DFT results

1. K2TaBr6 [P2_1/c, no. 14]: r²SCAN+rVV10 principal component of the electric field gradient at the potassium site 0.55 ×10²¹ V/m², electric field gradient asymmetry η at the potassium nucleus 0.62, K NQCC (absolute value) 0.802 MHz, highest pure quadrupole resonance frequency of potassium 0.426 MHz, principal component of the electric field gradient at the tantalum site 22.6 ×10²¹ V/m², electric field gradient asymmetry η at the tantalum nucleus 0.82
2. LaPt3Ga4 [P4/mmm, no. 123]: DFT (r2SCAN) ε2^inter(0.5 eV) 88, ε2^inter(0.75 eV) 56, ε2^inter(1 eV) 33, ε2^inter(1.25 eV) 27, ε2^inter(1.5 eV) 15, ε2^inter(2 eV) 8.2
3. LaCeO2Te [I4mm, no. 107]: DFT (r2SCAN) number of 4f electrons per cerium atom in filled states 1.2, occupied Ce 4f band center relative to the valence band maximum -0.48 eV, number of 2p electrons per oxygen atom in filled states 4.7, occupied O 2p band center relative to the valence band maximum -4.70 eV, number of 5s electrons per tellurium atom in filled states 1.7, occupied Te 5s band center relative to the valence band maximum -11.24 eV
4. BaSbF7 [P-1, no. 2]: DFT (r2SCAN) G 16.5 GPa, Young's modulus 42.0 GPa, negative ratio of transverse to axial strain 0.27, density 4.88 g/cm³, bulk modulus (K) 29.9 GPa, universal anisotropic index 0.62
5. C16H14BaO8 [C2/c, no. 15]: r²SCAN+rVV10 average volume per atom 10.4 A^3/atom
6. Y5ZrAs6 [C2/m, no. 12]: DFT (r2SCAN) unscreened free-electron (Drude) plasma energy 3.23 eV, lowest of the three principal unscreened plasma energies 3.11 eV, lowest plasmon energy ħω_pl 0.85 eV, above-plasmon transparency window width 0.00 eV, percentage of solar radiation absorbed by an opaque slab 62 %, luminous transmittance of a 10 nm thick film 35 %
7. Sr5P8 [C2/m, no. 12]: r²SCAN+rVV10 G 35.1 GPa, Young's modulus 85.7 GPa, negative ratio of transverse to axial strain 0.22, density 3.42 g/cm³, bulk modulus (K) 50.9 GPa, universal anisotropic index 0.39
8. Ca2Pd4P3 [I-4m2, no. 119]: DFT (r2SCAN) (ρλ)_max (worst transport axis) 50.3 ×10⁻¹⁶ Ω m²
9. lithium aluminum nitride [Ia-3, no. 206]: DFT (r2SCAN) stiffness matrix element C11 291 GPa, stiffness matrix element C12 22.9 GPa, stiffness matrix element C44 96.2 GPa
10. CaGa2P2 [P6_3/mmc, no. 194]: DFT (r2SCAN) Ga NQCC (absolute value) 25.9 MHz, highest pure quadrupole resonance frequency of gallium 12.9 MHz, principal component of the electric field gradient at the phosphorus site -3.28 ×10²¹ V/m², electric field gradient asymmetry η at the phosphorus nucleus 0.00
11. TiAgIn [Cmcm, no. 63]: DFT (r2SCAN) number of 3d electrons per titanium atom in filled states 2.9, occupied Ti 3d band centre relative to EF -1.53 eV, number of 4d electrons per silver atom in filled states 9.8, occupied Ag 4d band centre relative to EF -5.04 eV, number of 5s electrons per indium atom in filled states 1.2, occupied In 5s band centre relative to EF -6.29 eV
12. HfTi2Ni2Pd2As4 [Pm, no. 6]: DFT (r2SCAN) plasma frequency ωp 1.02 eV, Fermi velocity vF (rms) 2.03 ×10⁵ m/s, ρ0λ product 107 ×10⁻¹⁶ Ω m², minimum plasma frequency 0.85 eV, largest principal value of ωp 1.10 eV, best-axis ρλ 93.7 ×10⁻¹⁶ Ω m²
13. La8MgAg2 [C2/m]: DFT (r2SCAN) real dielectric function ε1(633 nm) -14, imaginary permittivity ε″ at 633 nm 21
14. FrFe2S3 [Cmcm, no. 63]: r²SCAN+rVV10 conduction-band effective mass along c 13 m₀, electron effective mass me* along the a direction 18 m₀, electron effective mass along b 26 m₀
15. (NH4)2ReI6 [P4/mnc]: r²SCAN+rVV10 in-plane (ab) hole effective mass 2.7 m₀, effective hole mass along the crystallographic c axis 23 m₀
16. BiCu2F8 [I222]: r²SCAN+U number of 6s electrons per bismuth atom in filled states 1.5, occupied Bi 6s band centre relative to EF -7.87 eV, number of 6p electrons per bismuth atom in filled states 0.9, occupied Bi 6p band centre relative to EF -4.85 eV, number of 3d electrons per copper atom in filled states 9.1, occupied Cu 3d band centre relative to EF -3.08 eV